rhombohedral InGaZnO₄ (R3m) with Ti substituting for 25% of the Zn (3.1×10²¹ dopants per cm³), non-SOC calculation, crystal with distinct Ga and Zn layers, ordered array of charge-neutral dopants, local symmetry Cs, undoped lattice constants from r2SCAN; LAK on r2SCAN geometries (remark: not checked against measurements; another form is close in energy, and other methods may prefer it); electron–dopant scattering potential (rms matrix element × cell volume) for states 1.12 Å⁻¹ apart and 2.69 eV from the band edge 4 eV Å³
MgZnSe₂ (space group P-4m2, no. 115), P_Zn center, atomically ordered alloy; DFT-HSE06; shortest P–Se bond length, q = +3 2.23 angstrom; off-centre displacement of the P atom at charge +3 0.01 angstrom; shortest P–Se bond length, q = +2 2.35 angstrom; off-centre displacement of the P atom at charge +2 0.02 angstrom; shortest P–Se bond length, q = +1 2.40 angstrom; off-centre displacement of the P atom at charge +1 0.09 angstrom
Y-doped antipolar orthorhombic Pbca HfO₂ with 6.25% Y on the cation sites and 1.56% charge-compensating O vacancies on the O sites, epitaxially strained to the (111) plane of the polar phase at +3% biaxial strain, in its own lowest-energy orientation, single Hf₃₀Y₂O₆₃ SQS; DFT-r2SCAN (remark: not checked against measurements); total energy difference with respect to the Pca2_1 ferroelectric film -0.1 meV per formula unit
CH₃CH(a) → CH₃(a) + CH(a), Ti₅Si₃(0001), Si/Ti termination; r2SCAN+rVV10//rev-vdW-DF2 (remark: the same calculation in rev-vdW-DF2 missed its lab check; run without spin, with rev-vdW-DF2's change with spin added; the program warned about an electronic state); activation energy from the adsorbed reactant 1.21 eV
HfAl₂O₅ in non-crystalline form, reaction Al-O + HCl → Al-Cl + H-O of one molecule with one Al-O bond, at one 1.8 Å bond picked for a low transition state and for a low product, with the attacked Al bonded to 4 O, and the leaving O to 3 Al at angles of 120° and 131° to the bond, in the product; r2SCAN+rVV10 (remark: a learned potential made the glass; other bonds change too; the molecule falls apart with no barrier); Al–O distance (attacked atom to leaving atom) 3.38 angstrom; distance of the molecule's chlorine atom from the attacked aluminum atom 2.34 angstrom; distance of the transferred hydrogen atom from the molecule's chlorine atom 3.57 angstrom; distance of the transferred hydrogen atom from the leaving oxygen atom 0.98 angstrom
m-Hf₀.₅Zr₀.₅O₂ (001) slab in vacuum (P21/c, 6 cation layers), Hf and Zr in alternate planes, 2×1 cell, bare, doped with 1 Ge for Hf per 53 Å² cell, dopants in the second cation layer at the face with the lower vacuum level before doping; r2SCAN+rVV10 (remark: not checked against measurements; the k-mesh can miss a band edge); ionization potential, face with the higher vacuum level before doping 7.74 eV; E_vac − E_VBM at the face with the lower vacuum level before doping 7.38 eV; χ at the face whose vacuum level was higher before doping 3.73 eV; χ, face with the lower vacuum level pre-doping 3.37 eV; calculated energy gap (counting any surface states) 4.01 eV
the second transition state in the aqueous cleavage of the Si-O bond of SiF-O at a corner of the prism Si6O9, on the edge between its two triangles, whose other corners bear H (a cluster model of SiO2) by HF, 3 further explicit waters, etchant at 1 mol/L, associative path; at this point: Si-O forms; ωB97M-V/SMD//B3LYP-D4; Wiberg index of the scissile Si–O bond to the leaving group 0.64; IAO partial charge of the central Si 1.95 e; partial charge on the leaving oxygen from intrinsic atomic orbital analysis -1.01 e; Si-O Wiberg bond order (forming bond) 0.05
elementary step cyclo[CCCH₂CH₂CCH(O)CH₂CH₂]* → cyclo[CCCH₂CH₂CH(O)CCH₂CH]* + H* on the Ir(100) surface; harmonic transition-state theory on optB88-vdW//rev-vdW-DF2 (remark: the same calculation in rev-vdW-DF2 missed its lab check on barriers); log10 of the forward rate constant in s⁻¹ at 200 °C 6.4; log10 of the forward rate constant in s⁻¹ at 300 °C 7.6; log10 of the forward rate constant in s⁻¹ at 400 °C 8.5; log10 of the backward rate constant in site⁻¹ s⁻¹ at 300 °C and unit coverages 4.6
a shorted capacitor of wurtzite Al0.86Sc0.14N (0001) between W-ended WN(0001) electrodes, 8 cation planes thick, ordered alloy with zigzag chains of the rarer cation, NiAs-type WN strained to fit the film, abrupt single-domain model, planes counted from the interface that the polarization points away from; r2SCAN+rVV10 (remark: not checked against measurements); out-of-plane polar shift between the cation and anion sublattices at cation layer 1 0.57 angstrom; out-of-plane polar shift between the cation and anion sublattices at cation layer 2 0.56 angstrom; out-of-plane polar shift between the cation and anion sublattices at cation layer 3 0.57 angstrom; out-of-plane polar shift between the cation and anion sublattices at cation layer 4 0.57 angstrom; out-of-plane polar shift between the cation and anion sublattices at cation layer 5 0.57 angstrom; out-of-plane polar shift between the cation and anion sublattices at cation layer 6 0.57 angstrom
outward diffusion of H at the Ni-terminated δ-Ni2Si(100) surface, axes b < a < c, the most weakly bound atom of an adsorbed layer of 9.6 H atoms/nm² (5 per cell), with the others left on the surface, from its most stable site 2.15 to 4.3 Å deep to that up to 2.15 Å deep; BEEF-vdW on rescaled rev-vdW-DF2 geometries (remark: not checked against measurements; not the effective barrier, as the route passes a lower minimum that would trap the atom); saddle-point energy relative to the initial site, ZPE not included 0.38 eV
La-substituted rutile TiO₂ (16-f.u. supercell, 2 La_Ti, 1 oxygen vacancy), lowest-energy arrangement identified, unstressed, P1, a ≤ b in the ideal rutile setting, single-domain constant-strain response at 0 K; r2SCAN+rVV10 with PBEsol's Born charges and ε∞ (remark: this method missed its lab check; the rutile cell is partly reconstructed; the rutile cell can't hold a distortion that may lower it; another form of the cell is lower in this method; the cell is polar, so this may be a frozen ferroelectric's response; undoped rutile TiO2 comes out much too soft); smallest principal static dielectric constant εs,min 41.1; static dielectric constant εs (largest principal component) 91.5
reaction of BClI₂ with HI to form BI₃ and HCl in the gas phase; ωB97M-V//ωB97X-D3(BJ) (remark: this method missed its lab check on activation energies); ΔH‡ (298 K, singlet path, vs. separated reactants) 104.2 kJ/mol
elementary step CH₂CCH* → CH₂C* + CH* over Mo/Si-terminated MoSi₂(110) (tetragonal phase); r2SCAN+rVV10//rev-vdW-DF2 (remark: not checked against measurements); ΔEr (each adsorbed species calculated separately) -1.05 eV
hexagonal La₂O₃ (space group P-3m1, no. 164), Hᵢ center, trigonal D3d center with net charge -1; DFT-r2SCAN; mean bond length d_H–O from the defect H to its 6 nearest O atoms (70-atom host supercell, 1×1×1 k-mesh) 2.559 angstrom; total magnetic moment (spin contribution) 0 Bohr magnetons
F-43m ZnTe with [As_Te] = 1.1×10²¹ cm⁻³ (6.25% of Te sites), periodic impurity array (q = 0), undoped r2SCAN+rVV10 latt. params., w/o SOC; DFT-r2SCAN (remark: not checked against measurements); hole–dopant scattering potential (rms matrix element × cell volume) for states 0.73 Å⁻¹ apart and 0.23 eV from the band edge 68 eV Å³
hydroxylated (001) surface of anatase TiO₂ with 4.7 terminal OH groups per nm², Cl atom (bonded to Si; accepting an H bond from O) of intact adsorbed SiH2Cl2, coverage 0.78 × 10¹⁴ cm⁻²; PBEsol ΔSCF on r2SCAN+rVV10 geometries (remark: its lab check passed, but had no case like this; the real surface's full reconstruction is left out; partly dissociated, with a bond stretched by over 18%); Cl 2p3/2 binding energy (referenced to the vacuum level of the adsorbate-free surface, calibrated to one measured line) 205.29 eV